{"compound": "bare Si(100), with buckled dimers (p(2×2))", "system": "surface Si atom (bonded to 3 Si, and to Si of the adsorbate; 0.3 Å below the adsorbate-free surface's top heavy atom) beside reacted SiF4 (split into F3Si (on Si) and F (on Si)), coverage 0.85 per nm²", "method": "r2SCAN+rVV10", "remark": "other products may be lower", "min. Si-Si bond distance [Å]": 2.35, "largest bonded Si–Si distance [Å]": 2.42, "d(Si_surf–Si_ads) [Å]": 2.31}